First-principles data

isotropic Eliashberg theory in PBEsol gives LaTh2 in P-3m1 a superconducting temperature by isotropic Eliashberg theory of 5.5 K.

r2SCAN gives Ge2N4Ti in R-3 a density of 4.57 g/cm³ and a cohesive energy of 5.10 eV/atom.

r2SCAN predicts that C15 Co2Lu has a largest atomic moment of 1.50 μB, a magnetisation of 0.58 T, a size of the spin polarisation at Fermi level of 69 % and a lead of parallel spins over the best other order of 63 meV per magnetic atom.

r2SCAN+rVV10, for the best-conducting or the mean polarisation predicts that 2H-tantalum(IV) telluride has a photon energy at which transitions between bands give an ε2 of 1 for the best-conducting or the mean polarisation of 0.56 eV and an energy of the lowest plasmon for the best-conducting or the mean polarisation of 0.57 eV.

PBEsol, of the electrons alone, at long wavelengths predicts that tetragonal LiYO2 in I41/amd has a refractive index of 1.959 and a birefringence of 0.015.

rev-vdW-DF2 gives Br4PtTl2 in I4/m a density of 6.22 g/cm³ and an energy above competing phases of 134 meV/atom.

anisotropic Eliashberg theory in PBEsol gives ReZn6 in Fm-3m a superconducting temperature by anisotropic Eliashberg theory of 0.0 K.

PBEsol gives CuGeMg in P4/nmm a resistivity at 300 K of 8.5 μΩ cm.